DFT results

With CCSD(T)//ωB97X-D3(BJ), we obtain for gaseous TiF(NMe2) (name: (dimethylamido)fluorotitanium) (remark: not checked against measurements) an ionization energy without geometry relaxation of 6.67 eV and an adiabatic IP of 6.53 eV.
With r²SCAN, we obtain for a periodically ordered alloy containing 1 As_Si per 32 Si lattice sites in Si (Fd3̄m) (neutral Si31As cell of symmetry I-43m, in tension along [111], other stresses relaxed) (remark: run without spin, though a magnetic state lies lower at the highest stress) a d_min(Si–As) at peak stress (neighbor pairs of the unstrained lattice) of 2.4 Å, a maximum Si–As bond length at peak stress (bonds as defined in the unstrained crystal) of 3.37 Å, a smallest silicon–silicon separation at maximum stress between atoms that were neighbours at zero strain of 2.32 Å and a length of the longest original Si–Si bond at the stress maximum of 2.80 Å.
Calculations on Y_Si in zinc-blende Ge₀.₅Si₀.₅ with HSE06 yield an Y–Ge nearest-neighbour bond length for charge +1 of 2.70 Å, a distance of the Y atom from the lattice site, charge +1 of 1.07 Å, an Y–Ge nearest-neighbour bond length for charge 0 of 2.70 Å, a distance of the Y atom from the lattice site, charge 0 of 1.04 Å, an Y–Ge nearest-neighbour bond length for charge -1 of 2.75 Å and a distance of the Y atom from the lattice site, charge -1 of 1.08 Å.
Calculations on CCHCCHO adsorbed on Mo(321) with rev-vdW-DF2 yield a net charge of the adsorbed species by Bader analysis of -2.12 e, a Δφ on adsorption at 1.11 nm² per adsorbate of -0.08 eV and a wavenumber of the stiffest harmonic adsorbate mode of 3014 1/cm.